DFT results

1. amorphous In-Ga oxide (In:Ga = 3:1), In atom (with a share of the trapped electrons; neighbours O at 2.09, 2.10, 2.13 and 2.37 Å; nearest metal In at 2.98 Å; 3.73 Å from the defect) at interstitial H (charge -1; as a hydroxyl; nearest metals In at 2.6 Å, In at 2.8 Å, In at 2.8 Å, In at 2.9 Å and Ga at 3.0 Å): LAK on r2SCAN geometries (remark: such values missed their lab check, which had only other elements; a learned potential made the glass; the structure isn't a minimum in HSE06; it may ionize in a larger cell; metals trap two of the electrons, and in HSE06 such forms are almost never as stable as charge +1; includes a lasting rearrangement of the glass) quadrupole coupling C_Q of ¹¹⁵In 149 MHz, field-gradient asymmetry η 0.59
2. amorphous InGaZnO4 of low density (4.75 g/cm³), In atom (bonded to 5 O and 1 H; to 5 O without the defect; 2.25 Å from the defect) at an O vacancy holding one H (charge +1; as H on metal; the missing O was bonded to 2 Ga and 1 Zn; nearest metals Zn at 2.0 Å, Ga at 2.5 Å, Ga at 3.3 Å, In at 3.6 Å and In at 3.7 Å): LAK on r2SCAN geometries (remark: such values missed their lab check, which had only other elements; a learned potential made the glass; includes a lasting rearrangement of the glass) quadrupole coupling C_Q of ¹¹⁵In 145 MHz
3. a-InGaZnO (In:Ga:Zn = 1:2:1), In atom (bonded to 6 O at 2.06 to 2.61 Å), quenched, defect-free, sample ID 4: LAK on r2SCAN geometries (remark: such values missed their lab check, which had only other elements; a learned potential made the glass) quadrupole coupling C_Q of ¹¹⁵In -205 MHz
4. a-InGaZnO (In:Ga:Zn = 4:1:1), In atom (bonded to 5 O at 2.01 to 2.24 Å), quenched, defect-free, sample ID 3: LAK on r2SCAN geometries (remark: such values missed their lab check, which had only other elements; a learned potential made the glass) quadrupole coupling C_Q of ¹¹⁵In -384 MHz
5. amorphous indium zinc oxide with an atomic In:Zn ratio of 1:1, In atom (bonded to 5 O at 2.08 to 2.18 Å), quenched, defect-free, sample ID 2: r2SCAN with semicore states (remark: such values missed their lab check, which had only other elements; a learned potential made the glass; the sign means little, as η is near 1) quadrupole coupling C_Q of ¹¹⁵In 196 MHz
6. amorphous In-Ga-Zn oxide (In:Ga:Zn = 4:2:3), In atom (bonded to 6 O at 2.03 to 2.37 Å), defect-free, quenched sample 1: r2SCAN with semicore states (remark: such values missed their lab check, which had only other elements; a learned potential made the glass) quadrupole coupling C_Q of ¹¹⁵In -316 MHz
7. amorphous indium gallium oxide with an atomic In:Ga ratio of 1:1, In atom (with a share of the trapped electrons; neighbours O at 2.08, 2.14, 2.19 and 2.21 Å; nearest metal In at 2.93 Å; 2.53 Å from the defect) at interstitial H (charge -1; as a hydroxyl; nearest metals Ga at 2.3 Å, In at 2.5 Å, In at 2.7 Å, In at 2.7 Å and In at 2.9 Å): r²SCAN (remark: such values missed their lab check, which had only other elements; a learned potential made the glass; metals trap two of the electrons, and in HSE06 such forms are almost never as stable as charge +1) quadrupole coupling C_Q of ¹¹⁵In 247 MHz, field-gradient asymmetry η 0.17
8. amorphous indium zinc oxide with an atomic In:Zn ratio of 1:3, In atom (bonded to 6 O; 3.64 Å from the defect) at an O vacancy holding one H (charge -1; as H on metal; the missing O was bonded to 3 In and 1 Zn; nearest metals In at 1.7 Å, Zn at 2.0 Å, Zn at 2.2 Å, Zn at 2.7 Å and Zn at 3.0 Å): r²SCAN (remark: such values missed their lab check, which had only other elements; a learned potential made the glass; it may ionize in a larger cell; metals trap two of the electrons, and in HSE06 such forms are almost never as stable as charge +1) quadrupole coupling C_Q of ¹¹⁵In 306 MHz, field-gradient asymmetry η 0.36